Calculated properties

GeAs2Te4 (space group R-3m), V substituting for Ge, 1 in 4 by r²SCAN+rVV10 → cell length a 4.082 Å, unit cell dimension c 40.13 Å, ⟨d⟩ from the doped site to its 6 NNs 2.822 Å, relative change in mean atomic volume -0.640 %
GdVO4 (space group I41/amd, no. 141) by PBEsol → cell length a 7.187 Å, unit cell dimension c 6.293 Å; vs experiment: a = 7.211, c = 6.35 Å (zircon type, X-ray diffraction)
hexagonal GaTe (space group P63/mmc), C substituting for Ga, 1 in 16 by rVV10 → cell length a 4.133 Å, unit cell dimension c 16.72 Å, ⟨d⟩ from the doped site to its 4 NNs 2.302 Å, relative change in mean atomic volume -2.429 %
NbW3S7Se (space group Cm, no. 8), As-for-S substitution (site 4 of 7), 1 out of 14 by r²SCAN+D3(BJ) → cell length a 25.44 Å, cell parameter along the b axis 3.230 Å, unit cell dimension c 5.598 Å, ⟨d⟩ from the doped site to its 3 NNs 2.557 Å, relative change in mean atomic volume 0.758 %